Computed values

According to r2SCAN0, triclinic ordered Ta0.5Nb0.5Sb (P1) (P1-type ordering) (remark: doubtful: it includes the strain energy of another functional's geometry) has an energy relative to the Pc order of 0.051 meV/atom.

At the PBE level, monoclinic ordered Ta0.5Nb0.5P (Cc) (remark: doubtful: it includes the strain energy of another functional's geometry) shows an energy relative to the Pc order of -0.114 meV/atom.